{"formula": "cubic Y2O3", "sg": "Ia-3", "case": "Cu on Y's site, charge -1, spin 1/2, on the Y site with 6 O at a mean 2.28 Å, about C1 symmetry, nucleus: Cu with 4 O at 1.96 to 2.13 Å, part of the defect and with the most spin", "xc": "PBEsol on HSE06 geometries", "remark": "transition-metal guests' couplings missed their lab check; much of the isotropic part may be the PAW potential's error; the orbital term is left out, and may be large", "⁶³Cu isotropic hyperfine constant [MHz]": -228}
{"formula": "monoclinic HfO2", "sg": "P21/c", "case": "Sc on Hf's site next to interstitial Cu, charge +1, spin 1/2, about C1 symmetry, nucleus: Cu with 4 O at 1.90 to 1.93 Å, 1 Sc at 2.51 Å and 1 Hf at 2.59 Å, part of the defect and with the most spin", "xc": "DD-PBE0 on HSE06 geometries", "remark": "transition-metal guests' couplings missed their lab check; much of the isotropic part may be the PAW potential's error; the orbital term is left out, and may be large", "⁶³Cu isotropic hyperfine constant [MHz]": -357}